DFT results

Formula; System; Method; Remark; Initial-state gallium 1s core-electron binding energy minus its mean value in the film without defects [eV]; Initial-state Ga 1s core-level binding energy shift relative to the same atom in the defect-free structure [eV]
amorphous InGaZnO4; "Ga atom (bonded to 4 O; 3.55 Å from the defect) at an O vacancy holding two H (charge +2; as one H on metal and a hydroxyl; the missing O was bonded to 2 In, 1 Ga and 1 Zn; nearest metals In at 2.0 Å, Zn at 2.1 Å, Ga at 2.3 Å, In at 2.8 Å and Zn at 3.2 Å)"; r2SCAN; "not checked against measurements; a learned potential made the glass; without the cell's charged background, about 0.2 eV higher per unit of positive charge; with the core hole its sign may differ"; -0.02; 0.07